First-principles data

CH3NH2 adsorbed on Si-terminated tetragonal WSi2(112) by RPBE//rev-vdW-DF2 (remark: the same calculation in rev-vdW-DF2 missed its lab check on binding energies) -> G_ads (harmonic), 10 Pa, 200 °C 0.52 eV, G_ads (harmonic), 10 Pa, 300 °C 0.77 eV, G_ads (harmonic), 10 Pa, 400 °C 1.01 eV
AlH2I on the (110) surface of molybdenum by optB88-vdW//rev-vdW-DF2 (remark: the same calculation in rev-vdW-DF2 missed its lab check on binding energies; a bond is so stretched that an adsorbate may be little more than its pieces) -> G_ads (harmonic), 10 Pa, 200 °C -2.34 eV, G_ads (harmonic), 10 Pa, 300 °C -2.08 eV, G_ads (harmonic), 10 Pa, 400 °C -1.83 eV
HCHO on Al-terminated γ-TiAl(110) by rev-vdW-DF2 (remark: this method missed its lab check on binding energies) -> G_ads (harmonic), 10 Pa, 200 °C -0.82 eV, G_ads (harmonic), 10 Pa, 300 °C -0.55 eV, G_ads (harmonic), 10 Pa, 400 °C -0.29 eV
N(CH3)3 adsorbed on Ir(111) by optB88-vdW//rev-vdW-DF2 (remark: the same calculation in rev-vdW-DF2 missed its lab check on binding energies) -> G_ads (harmonic), 10 Pa, 200 °C -0.13 eV, G_ads (harmonic), 10 Pa, 300 °C 0.14 eV, G_ads (harmonic), 10 Pa, 400 °C 0.40 eV
AlH2Cl adsorbed on Ru(0001) by rev-vdW-DF2 (remark: this method missed its lab check on binding energies) -> G_ads (harmonic), 10 Pa, 200 °C -2.34 eV, G_ads (harmonic), 10 Pa, 300 °C -2.09 eV, G_ads (harmonic), 10 Pa, 400 °C -1.85 eV
Al(CH3)2Cp adsorbed on Al/Ir-terminated IrAl(110) by optB88-vdW//rev-vdW-DF2 (remark: the same calculation in rev-vdW-DF2 missed its lab check on binding energies) -> G_ads (harmonic), 10 Pa, 200 °C -1.09 eV, G_ads (harmonic), 10 Pa, 300 °C -0.75 eV, G_ads (harmonic), 10 Pa, 400 °C -0.41 eV
Al/Ni-terminated NiAl(110) with adsorbed CH3CHCHC(CH3)O by optB88-vdW//rev-vdW-DF2 (remark: the same calculation in rev-vdW-DF2 missed its lab check on binding energies) -> G_ads (harmonic), 10 Pa, 200 °C 0.16 eV, G_ads (harmonic), 10 Pa, 300 °C 0.47 eV, G_ads (harmonic), 10 Pa, 400 °C 0.77 eV
Co/Si-terminated CoSi(100) with adsorbed CH3CN by r2SCAN+rVV10//rev-vdW-DF2 (remark: the same calculation in rev-vdW-DF2 missed its lab check on binding energies; the slab's lower magnetic state isn't used) -> G_ads (harmonic), 10 Pa, 200 °C -0.30 eV, G_ads (harmonic), 10 Pa, 300 °C -0.05 eV, G_ads (harmonic), 10 Pa, 400 °C 0.19 eV
adsorbed cyclo-CH2CH2CH2CH2CHCH on the (111) surface of copper by rev-vdW-DF2 (remark: this method missed its lab check on binding energies) -> G_ads (harmonic), 10 Pa, 200 °C 0.57 eV, G_ads (harmonic), 10 Pa, 300 °C 0.81 eV, G_ads (harmonic), 10 Pa, 400 °C 1.04 eV
Al(CH3)2F adsorbed on the Al-terminated Al3Ta(110) surface by rev-vdW-DF2 (remark: this method missed its lab check on binding energies) -> G_ads (harmonic), 10 Pa, 200 °C -0.14 eV, G_ads (harmonic), 10 Pa, 300 °C 0.15 eV, G_ads (harmonic), 10 Pa, 400 °C 0.43 eV
SiHF3 adsorbed on Si-terminated MnP-type RhSi(011) (axes b < a < c) by optB88-vdW//rev-vdW-DF2 (remark: the same calculation in rev-vdW-DF2 missed its lab check on binding energies) -> G_ads (harmonic), 10 Pa, 200 °C 0.78 eV, G_ads (harmonic), 10 Pa, 300 °C 0.99 eV, G_ads (harmonic), 10 Pa, 400 °C 1.20 eV
AlClI2 adsorbed on Al-terminated Al3Ti(110) by r2SCAN+rVV10//rev-vdW-DF2 (remark: the same calculation in rev-vdW-DF2 missed its lab check on binding energies; some starts fell apart, so it may be short-lived) -> G_ads (harmonic), 10 Pa, 200 °C -1.02 eV, G_ads (harmonic), 10 Pa, 300 °C -0.74 eV, G_ads (harmonic), 10 Pa, 400 °C -0.48 eV